rhombohedral Sc8CN3 (R-3m); DFT-r2SCAN; a-axis plasma energy: 3.9 eV; c-axis plasma frequency: 1.8 eV
tetragonal CaNb2Ru3 (P4/mmm); DFT-r2SCAN; a-axis plasma energy: 2.3 eV; c-axis plasma frequency: 2.4 eV
orthorhombic molybdenum borocarbide (Cmcm); DFT-r2SCAN; plasma frequency: 4.9 eV; RMS Fermi speed: 0.51 ×10⁶ m/s; ω_log: 15 meV; root-mean-square phonon energy ħω_2 weighted by electron–phonon coupling: 28 meV; Eliashberg function moment 2∫ω α²F(ω) dω: 770 meV²; median phonon energy weighted by α²F(ω)/ω: 14 meV
PrOs2Si2 (I4/mmm); DFT-r2SCAN; plasma frequency: 4.7 eV; RMS Fermi speed: 0.56 ×10⁶ m/s; N_↑(E_F) + N_↓(E_F): 0.46 per eV per atom; total e–ph coupling constant: 0.29; transport electron-phonon coupling constant: 0.31; median phonon energy weighted by α_tr²F(ω)/ω: 15 meV
rhombohedral titanium ditelluride (R-3m); DFT-r2SCAN; plasma frequency: 2.4 eV; RMS Fermi speed: 0.39 ×10⁶ m/s; ω_log: 13 meV; root-mean-square phonon energy ħω_2 weighted by electron–phonon coupling: 16 meV; Eliashberg function moment 2∫ω α²F(ω) dω: 84 meV²; median phonon energy weighted by α²F(ω)/ω: 14 meV
hexagonal BaPt5 (P6/mmm); DFT-r2SCAN; plasma frequency: 4.4 eV; RMS Fermi speed: 0.53 ×10⁶ m/s; ω_log: 11 meV; root-mean-square phonon energy ħω_2 weighted by electron–phonon coupling: 12 meV; Eliashberg function moment 2∫ω α²F(ω) dω: 46 meV²; median phonon energy weighted by α²F(ω)/ω: 10 meV
orthorhombic Ti4BN2 (Cmcm); DFT-r2SCAN; plasma frequency: 2.9 eV; RMS Fermi speed: 0.32 ×10⁶ m/s; ω_log: 35 meV; root-mean-square phonon energy ħω_2 weighted by electron–phonon coupling: 44 meV; Eliashberg function moment 2∫ω α²F(ω) dω: 610 meV²; median phonon energy weighted by α²F(ω)/ω: 35 meV
hexagonal CaPt5 (P6/mmm); DFT-r2SCAN; plasma frequency: 5.1 eV; RMS Fermi speed: 0.60 ×10⁶ m/s; ω_log: 9.7 meV; root-mean-square phonon energy ħω_2 weighted by electron–phonon coupling: 12 meV; Eliashberg function moment 2∫ω α²F(ω) dω: 53 meV²; median phonon energy weighted by α²F(ω)/ω: 9.6 meV
hexagonal Co3Ru (P-6m2); DFT-PBEsol; plasma frequency per spin channel: 3.7 eV; per-spin electronic density of states D(E_F): 0.45 per eV per atom; electron-phonon coupling strength for carriers of either spin: 0.40; transport electron-phonon coupling constant for each spin channel: 0.43
tetragonal LaRh2Ga2 (P4/nmm); DFT-r2SCAN; plasma frequency: 3.8 eV; RMS Fermi speed: 0.48 ×10⁶ m/s; ω_log: 6.6 meV; root-mean-square phonon energy ħω_2 weighted by electron–phonon coupling: 10 meV; Eliashberg function moment 2∫ω α²F(ω) dω: 89 meV²; median phonon energy weighted by α²F(ω)/ω: 5.4 meV
Sr2PdPt2 (Immm); PBEsol + SOC; plasma frequency: 3.1 eV; RMS Fermi speed: 0.48 ×10⁶ m/s; ω_log: 11 meV; root-mean-square phonon energy ħω_2 weighted by electron–phonon coupling: 13 meV; Eliashberg function moment 2∫ω α²F(ω) dω: 34 meV²; median phonon energy weighted by α²F(ω)/ω: 11 meV
tetragonal Cu4Ge (I4/m); DFT-r2SCAN; a-axis plasma energy: 7.3 eV; c-axis plasma frequency: 7.0 eV
orthorhombic TbNiC2 (Amm2); DFT-r2SCAN; plasma frequency: 3.2 eV; RMS Fermi speed: 0.41 ×10⁶ m/s; ω_log: 24 meV; root-mean-square phonon energy ħω_2 weighted by electron–phonon coupling: 43 meV; Eliashberg function moment 2∫ω α²F(ω) dω: 1000 meV²; median phonon energy weighted by α²F(ω)/ω: 22 meV
tetragonal SrNb4O6 (P4/mmm); DFT-r2SCAN; plasma frequency: 3.1 eV; RMS Fermi speed: 0.47 ×10⁶ m/s; N_↑(E_F) + N_↓(E_F): 0.21 per eV per atom; total e–ph coupling constant: 0.35; transport electron-phonon coupling constant: 0.37; median phonon energy weighted by α_tr²F(ω)/ω: 27 meV
Cu2HfIn (Fm-3m); DFT-r2SCAN; plasma frequency: 5.6 eV; RMS Fermi speed: 0.80 ×10⁶ m/s; ω_log: 12 meV; root-mean-square phonon energy ħω_2 weighted by electron–phonon coupling: 14 meV; Eliashberg function moment 2∫ω α²F(ω) dω: 56 meV²; median phonon energy weighted by α²F(ω)/ω: 11 meV
tetragonal Ti4NiZn (P4/mmm); DFT-r2SCAN; plasma frequency: 3.3 eV; RMS Fermi speed: 0.31 ×10⁶ m/s; N_↑(E_F) + N_↓(E_F): 0.68 per eV per atom; total e–ph coupling constant: 0.44; transport electron-phonon coupling constant: 0.46; median phonon energy weighted by α_tr²F(ω)/ω: 15 meV